First-principles data

Calculations on Pt4Ni5 [I4/mmm] with DFT-PBEsol yield a lowest Γ-point phonon frequency excluding acoustic modes (imaginary reported as negative) of 97.20 cm-1.
Calculations on the tetragonal Zr2AgIn (110) surface [P4/mmm, No. 123] (slab thickness = 4.4 Å) with r²SCAN+rVV10 yield a density of states N(E) averaged over approximately EF ± 0.2 eV of 1.384 states/eV per atom.
With DFT-PBEsol, we obtain for the monoclinic Y2NiSi2 (001) surface [C2/m, No. 12] (slab thickness = 8.8 Å) a surface energy γ of 1.4 J/m2.
With N12, we obtain for a zinc-for-gallium substitution (site 2 of 3) in orthorhombic Ba2In3Ga4Sn [C222, No. 21] (1 out of 12) a density of states N(E) averaged over approximately EF ± 0.4 eV of 0.340 states/eV per atom.
With optB86b-vdW, we obtain for the tetragonal MoCu (110) surface [P4/mmm, No. 123] (slab thickness = 9.1 Å) (remark: doubtful: it includes the strain energy of another functional's geometry) a surface energy γ of 2.7 J/m2.
With DFT-r2SCAN, we obtain for a neutral Hf vacancy (next to 4 S and 2 Se) in a sheet of Hf5S8Se2 (30-atom cell) (remark: doubtful: the moment doesn't fit the electron count, so bands are partly filled on this k-mesh) a total magnetic moment per cell of 0.669 Bohr magnetons and a maximum site-projected spin moment of 0.397 Bohr magnetons.
Calculations on rhombohedral ScPd3Au3 [R-3, No. 148] with DFT-PBEsol yield a second-order elastic constant C33 of 253.4 GPa, a second-order elastic constant C44 of 37.35 GPa, a νH of 0.373, a longitudinal sound velocity vl (polycrystalline) of 4.051 km s⁻¹, a transverse sound velocity vt of the polycrystalline aggregate of 1.825 km s⁻¹ and a θD from the mean sound velocity of 242.5 K.
Calculations on HMnOCl [Cmc21] with r²SCAN+rVV10 yield a maximum site-projected spin moment of 4.380 Bohr magnetons.